At the r²SCAN level, a substitutional ruthenium impurity neighboring a vacancy (Ru_Ag–V_Ag) in elemental silver (Fm-3m, #225) (most stable configuration on the diffusion path) (remark: a rival form or path lies close; the same calculation in PBEsol missed its lab check) shows an algebraically smallest eigenvalue of P_ij, the elastic dipole tensor (positive if the crystal expands) of -5.3 eV, an intermediate principal elastic dipole component (sign convention: positive = expansive) of -5.1 eV and a highest principal component of the elastic dipole tensor, P_max (positive for expansion of the host) of -5.1 eV.
According to HSE06, Mg on B's site in Al7BN8 (Cm) (an ordered alloy) (remark: a further charge may be stable; not checked against measurements) has a highest thermodynamically stable charge state of 0.00 e and a lowest stable defect charge state of -1 e.
At the rev-vdW-DF2//r2SCAN+rVV10 level, tBuNH2 adsorbed on Si(100)-(2×1), with one Cl on each dimer atom (coverage 0.85 per nm², reacted: its N on 1 Si, Cl came loose from the slab, and in the surface 1 Si-Cl bond opened) (remark: not checked against measurements; other products may be lower) shows a reactive chemisorption energy, gas-phase reference (negative = exothermic) of -0.34 eV.
At the RPBE//rev-vdW-DF2 level, CH₃NH₂(ads) → CH₃(ads) + NH₂(ads) on IrSi(011) with Si termination, axes b < a < c (remark: not checked against measurements) shows a ΔE_r (each adsorbed species calculated separately) of -0.75 eV.
At the HSE06-D3(BJ)//r2SCAN+rVV10 level, the reaction In* + 3 F* + pyridine(g) → In vacancy + InF3(py)(g) (py = pyridine) at a top In atom (originally bonded to 3 O and 3 F) on fluorinated (111) surface of cubic bixbyite In₂O₃, 3.4 F atoms/nm² (A = 1.78 nm² per surface cell) (remark: not checked against measurements) shows a net reaction energy per atom removed of 4.56 eV.
According to r²SCAN, an O atom (bonded to 4 In; 2.78 Å from the defect) at interstitial H (charge -1; as a hydroxyl; nearest metals Ga at 2.4 Å, In at 2.4 Å, In at 2.7 Å, Ga at 2.9 Å and In at 2.9 Å) in amorphous In-Ga-Zn oxide (In:Ga:Zn = 5:1:3) (remark: such values missed their lab check; a learned potential made the glass; the structure isn't a minimum in HSE06; metals trap two of the electrons, and in HSE06 such forms are almost never as stable as charge +1; includes a lasting rearrangement of the glass) has a C_Q(¹⁷O) of -1.50 MHz and an EFG asymmetry parameter η of 0.59.
At the r2SCAN + T-matrix and Boltzmann transport level, a substitutional arsenic impurity (As_Ge) in α-germanium (q = +1, no scattering by free electrons or holes) (remark: this method missed its lab check on dopants that give free carriers) shows a defect concentration n_d that lowers κ_L by 10% at 300 K of 3.1e+20 cm^-3.
At the r2SCAN on PBEsol geometries level, site-exchange disorder in AuAl (P2₁/m, #11) (LRO parameter 0.00, ordered = 1, random = 0) (remark: the perfect host distorts too; the lattice partly rebuilt itself on relaxing; a cell changed shape, which a film might not allow; not fully relaxed) shows an electronic density of states at the Fermi energy, N(E_F) of 0.27 states/(eV atom) and a ΔE per atom with respect to the ideal crystal of 0.148 eV per atom.
According to r2SCAN+rVV10, one H2 molecule in amorphous hydrogenated silicon carbide (a-SiC:H) containing 42 at.% hydrogen (Si₄₀C₄₄H₆₀ model) (at the minimum-energy site of one simulation cell, centre 2.37 Å from the closest atom of the guest-free glass, closest contact H···H = 2.32 Å) (remark: not checked against measurements; the glass is a bond-switching model) has a ΔE_sol (free gas → dissolved state, negative if exothermic) of -0.11 eV and a change in zero-point energy on dissolution of 0.06 eV.
According to r²SCAN, the (110) APB in nickel monoaluminide (Pm-3m, #221) (displacement vector 1/2[1-11], after lateral sliding from the ideal structure, 2% in-plane biaxial compressive strain) (remark: this method missed its lab check) has a fault energy per unit area of 559 mJ/m².
At the PBEsol on r2SCAN+rVV10 geometries level, Yb in place of Ga at the 180° domain wall on (10-10) in wurtzite GaN (the zigzag inversion boundary IDB*, charge 0, one defect per 99 Å² of wall, wall moving held flat) (remark: not checked against measurements) shows an activation energy of the single wall step that crosses the defect, taken in the easier direction of 3.203 eV, a ΔE‡ of the domain-wall step through the defect, harder direction of 3.365 eV, a highest overall energy barrier for domain-wall motion past the defect in the easier direction of 3.411 eV, a ΔE_barrier for the DW to pass the defect, overall, harder direction of 3.429 eV and a domain-wall propagation barrier in the absence of the defect, at equal wall area of 3.305 eV.
According to transition-state theory on optB88-vdW//r2SCAN+rVV10, butanethiol adsorbed on clean (110) facet of Mo (slab cell with a surface area of 1.12 nm²) (remark: not checked against measurements) has an Arrhenius activation energy of molecular desorption at 250 °C of 1.77 eV, a log10 of the rate constant for non-dissociative desorption in s⁻¹ at 150 °C of -2.9, a log10 of the rate constant for non-dissociative desorption in s⁻¹ at 250 °C of 1.1, a log10 of the rate constant for non-dissociative desorption in s⁻¹ at 350 °C of 3.8 and a log10 of the rate constant for non-dissociative desorption in s⁻¹ at 450 °C of 5.8.